Formula & Space group & Case & Functional & Result \\
\hline
TaMnTe2 & P21/c & - & rVV10 & frequency of the lowest Γ-point optical mode (negative values denote imaginary frequencies) 63.27 1/cm \\
Cu2CdGeSe3Te & Cm & P dopant on a Te site, 1 out of 4 & r2SCAN & ΔE_sub 0.5 eV \\